{"formula": "ZrGeO4", "sg": "Cmmm", "case": "-0.8% biaxial strain in the (010) plane", "xc": "r²SCAN", "energy relative to the unstrained structure [meV per atom]": 3.384, "avg. in-plane stress (+ = tension) [GPa]": -5.695}
{"formula": "tetragonal zircon BiVO4", "sg": "I41/amd", "case": "-0.8% biaxial strain in the (001) plane", "xc": "LDA", "energy relative to the unstrained structure [meV per atom]": 1.173, "avg. in-plane stress (+ = tension) [GPa]": -1.700}
{"formula": "alpha-SnWO4", "case": "(001)-plane biaxial strain: +1.5%, cell clamped out of plane", "xc": "PBEsol", "energy relative to the unstrained structure [meV per atom]": 3.598, "avg. in-plane stress (+ = tension) [GPa]": 2.623}
{"formula": "Ga2Al3InN6", "sg": "Cm", "case": "(001)-plane biaxial strain: +3%, cell clamped out of plane", "xc": "PBEsol", "energy relative to the unstrained structure [meV per atom]": 27.61, "avg. in-plane stress (+ = tension) [GPa]": 12.03}
{"formula": "CoLaH6", "sg": "R-3m", "case": "-0.5% isotropic strain within the (0001) plane", "xc": "LDA", "energy relative to the unstrained structure [meV per atom]": 0.225, "avg. in-plane stress (+ = tension) [GPa]": -0.928}
{"formula": "kesterite SnZnCu2S4", "case": "+3% [001] uniaxial strain", "xc": "WC", "energy relative to the unstrained structure [meV per atom]": 2.987, "uniaxial tensile stress (negative in compression) [GPa]": 1.641}
{"formula": "CaHgO2", "sg": "R-3m", "case": "+1.5% uniaxial strain along [11-20]", "xc": "r²SCAN", "energy relative to the unstrained structure [meV per atom]": 0.811, "uniaxial tensile stress (negative in compression) [GPa]": 1.145}
{"formula": "MgZn4Se3Te2", "sg": "Cm", "case": "-2% biaxial strain in the (001) plane", "xc": "PBEsol", "energy relative to the unstrained structure [meV per atom]": 5.155, "avg. in-plane stress (+ = tension) [GPa]": -1.646}